## Ti-Rh-Pt-Zn compound TiRhPtZn (I$\bar{4}$m2, #119)
r2SCAN results
ΔE$_f$: -0.88 eV per atom

## RbMoBr$_3$Cl$_3$ (Cm, #8)
r2SCAN+U+rVV10 shifted to the HSE06 gap results
refractive index for 589 nm light polarised at an angle of 18° to the a-axis: 1.88
refractive index along the b axis at 589 nm: 2.30
refractive index (589 nm, 62° from c): 2.62

## InOAt (Pmmn, #59)
r2SCAN+SOC results
spin splitting of the valence band: 0.00 meV
VB spin-splitting coefficient α: 0.00 eV Å
spin-splitting energy ΔE (CB): 0.00 meV
k-linear conduction-band spin-splitting coefficient: 0.00 eV Å

## strontium iron rhodium oxide (Sr$_2$FeRhO$_6$) (Fm$\bar{3}$m, #225)
r2SCAN+U results
interband ε$_2$ at 0.5 eV: 1.8
interband ε$_2$ at 0.75 eV: 0.45
interband ε$_2$ at 1 eV: 0.78
interband ε$_2$ at 1.25 eV: 1.8
interband ε$_2$ at 1.5 eV: 5.9
interband ε$_2$ at 2 eV: 3.7

## Pd2HfGa (P63/mmc)
r2SCAN results
mean Bader charge on palladium atoms: -1.08 e
mean Bader charge on hafnium atoms: 1.84 e
mean Bader charge on gallium atoms: 0.31 e

## Ca2Ir4CuGe3 (P-4m2)
r2SCAN results
ε′(633 nm): -1.2
ε$_2$ at 633 nm: 22

## strontium lanthanum gallium oxide (SrLaGa$_3$O$_7$) (Cmm2, #35)
r2SCAN results
number of electrons in occupied 4p states per Ga atom: 0.8
occupied Ga 4p band centre relative to the VBM: -2.80 eV
number of electrons in occupied 2p states per O atom: 5.0
occupied O 2p band centre relative to the VBM: -1.63 eV

## zinc manganese tin oxide (ZnMnSnO$_4$) (P4$_1$22, #91)
HSE06 results
theoretical bandgap: 1.89 eV

## GdVO3 (Pnma)
r2SCAN+U results
gadolinium electric field gradient (V$_{zz}$): -13.9 ×10²¹ V/m²
quadrupole asymmetry parameter for gadolinium: 0.03
Gd quadrupolar coupling constant C$_Q$ (absolute value): 426 MHz
highest nuclear quadrupole resonance frequency of gadolinium: 213 MHz
vanadium electric field gradient (V$_{zz}$): -6.29 ×10²¹ V/m²
quadrupole asymmetry parameter for vanadium: 0.24

## nickel iron selenide (NiFe$_2$Se$_4$) (C2/m, #12)
r2SCAN results
mean Bader charge on nickel atoms: 0.54 e
mean Bader charge on iron atoms: 0.79 e
mean Bader charge on selenium atoms: -0.53 e

## Mg2Ni5P3 (Cmc21)
r2SCAN results
plasma frequency: 2.78 eV
√⟨v_F²⟩: 2.65 ×10⁵ m/s
ρ$_{0λ}$ product: 18.9 ×10⁻¹⁶ Ω m²
min. plasma freq.: 1.70 eV
maximum plasma energy ħω_p: 3.86 eV
ρλ along the most favorable axis: 10.5 ×10⁻¹⁶ Ω m²

## Ba2Cr4GeSe10 (P-1)
r2SCAN+rVV10 results
ΔE$_f$: -1.17 eV per atom